First-principles data

| Formula | Symmetry | Method | Remark | Surface energy per unit area [J/m²] |
|---|---|---|---|---|
| (331)-oriented ZrRhBi surface | No. 216 | r2SCAN | may be polar | 1.66 |
| (103)-oriented ZnIn2SnP4 surface | No. 121 | r2SCAN+rVV10 | - | 0.98 |